| crystal | space group | system | method | remark | result |
|---|---|---|---|---|---|
| Sr3Au2In7 | C2/m | - | GGA-PBEsol | without LO-TO splitting | top zone-centre optical mode 184 cm^-1 |
| Ag3SiF7 | Cm | In substituting for Si, 1 in 4 | GGA-PBEsol | - | energy of substitution 4.92 eV |
| TiTaCo3Cu | R3m | neutral Ti-site vacancy (VTi), 24-atom cell, from the pure elements | PET-OMat-S (machine-learned potential) | - | formation enthalpy 2.63 eV |
| PtBiSe | P2_13 | substitutional W impurity at the Bi site (WBi), 1 in 8 | r2SCAN+SOC | doubtful: it includes the strain energy of another functional's geometry | energy of substitution 2.54 eV |
| Ca4Pd2Au | R-3m | neutral Pd-site vacancy (VPd), 28-atom cell, from the pure elements | HSE | doubtful: it includes the strain energy of another functional's geometry | formation enthalpy 1.82 eV |
| Pt2CuAl | P4/mmm | neutral Pt-on-Al antisite defect (PtAl), 32-atom cell, from the pure elements | GGA-PBEsol | - | formation enthalpy 2.78 eV |
| Pd6Au3In2Sb(001) | Immm | 6.4 Å film | r²SCAN | - | electron work function 4.63 eV |
| Al6C3N2 | R-3m | substitutional S impurity at the C site (SC) (6-fold site), 1 in 12 | r2SCAN+D4 | doubtful | M_tot per cell 0.444 Bohr magnetons; maximum spin magnetic moment on a single atom 0.018 Bohr magnetons |
| Cd7HgS7Se | Cm | neutral Cd interstitial, 32-atom cell | RS-DDH | - | computed width of the largest electronic gap close to E_F 1.089 eV; computed HOMO-LUMO gap 1.089 eV |
| Mg3HgZn2S6 | Cm | substitutional Au impurity at the Mg site (AuMg) (site 2 of 3), 1 in 9 | GGA-PBEsol | - | M_tot per cell 0.924 Bohr magnetons; maximum spin magnetic moment on a single atom 0.221 Bohr magnetons |
| modified-fluorite RuO2 | - | substitutional P impurity at the Ru site (PRu), 1 in 8 | PET-OMat-S (machine-learned potential) | - | energy of substitution -0.68 eV |
| ordered Mg0.5Cd0.25Zn0.25Te(11-20) | R3m | 4.5 Å film | HSE | - | surface energy σ 0.24 J m-2 |
| wurtzite ZnTe | P6_3mc | substitutional Ni impurity at the Zn site (NiZn), 1 in 18 | r2SCAN+rVV10 | - | M_tot per cell 2 Bohr magnetons; maximum spin magnetic moment on a single atom 1.193 Bohr magnetons |
| TiPt2SSe5 | P3m1 | - | optPBE-vdW | - | electronic DOS in a window of about ±0.4 eV centered on the Fermi energy 0.244 states/eV per atom |
| SrSn2Te3(010) | C2/m | 6.8 Å film | GGA-PBEsol | - | surface energy σ 0.62 J m-2 |
| Co8Al3Si5 | P1 | - | HSE | - | electronic DOS in a window of about ±0.4 eV centered on the Fermi energy 0.103 states/eV per atom; spin polarization around the Fermi energy 92.76 %; maximum spin magnetic moment on a single atom 0.937 Bohr magnetons |
| wolframite-type MgMoO4(110) | P2/c | 3.6 Å film | GGA-PBEsol | - | electron affinity χ 3.35 eV |
| MgSc2Ru4Al | P4/mmm | Sn substituting for Al, 1 in 4 | HSE | - | energy of substitution 0.27 eV |
| Magnéli phase Ti6O11 | - | - | HSE | - | maximum spin magnetic moment on a single atom 0.594 Bohr magnetons |
| ordered Sn0.5Ge0.5S0.5Se0.5(100) | Pmmn | 9.9 Å film | HISS | - | computed electronic band gap 0.00 eV |
| Ba7Sr4Ca(10-10) | P-3m1 | 5.8 Å film | r2SCAN+D3(BJ)-ATM | - | electron work function 2.35 eV |
| ordered Hf0.25Ti1.75N | Imm2 | - | vdW-DF-C09 | - | electronic DOS in a window of about ±0.4 eV centered on the Fermi energy 0.505 states/eV per atom |
| Sn2Pt3S2Se8 | P3m1 | neutral native Se interstitial (Se_i), 45-atom cell, from the pure elements | HSE06+D3(BJ) | doubtful: it includes the strain energy of another functional's geometry | formation enthalpy 1.08 eV |
| MnAuCuAl | F-43m | - | MACE-MPA-0 (machine-learned potential) | without LO-TO splitting | top zone-centre optical mode 239 cm^-1 |